Simulation summary

At the DFT (r2SCAN) level, Ti2ON2 in P1 shows a formation energy from the elements of -2.1 eV atom⁻¹. According to DFT (r2SCAN), La2 O10 Rb1 Ta1 Ti2 in No. 99 has a formation energy from the elements of -3.4 eV atom⁻¹. At the DFT (r2SCAN) level, La1 Pd10 Pt2 in No. 69 shows a formation energy from the elements of -0.3 eV atom⁻¹. At the DFT (r2SCAN) level, Ba3 O5 Rh1 in No. 127 shows a formation energy from the elements of -2.2 eV atom⁻¹.